r²SCAN run on CrMnSe4 (#10), two-dimensional crystal, 2 layers finished: density of states within about 0.2 eV of the Fermi energy = 0.333 states/eV per atom, spin polarization near the Fermi level = 54.59 %, largest on-site spin moment = 3.315 Bohr magnetons
HSE06 run on La5AgZn4 (P4/mmm), (110) surface, 10.5 Å film (remark: doubtful: the cells may differ in a second way, such as a distortion that only some of them made, so their differences needn't come from the stated change) finished: work function = 2.92 eV
PBEsol run on Hf2Nb2CN2 (Imm2), (010) surface, 6.7 Å film finished: density of states within about 0.2 eV of the Fermi energy = 0.528 states/eV per atom
r2SCAN-L run on La4AsTe7 (P-4m2) (remark: doubtful) finished: density of states within about 0.4 eV of the Fermi energy = 0.211 states/eV per atom